Simulation summary

H_ad on the (101̄1) face of Ru, 1.5 hydrogen atoms per square nanometre, energetically most favourable site | RPBE on rescaled rev-vdW-DF2 geometries (remark: the same calculation in rev-vdW-DF2 missed its lab check on pure metals) | adsorption energy per H atom with respect to H₂ gas (negative when exothermic): -0.48 eV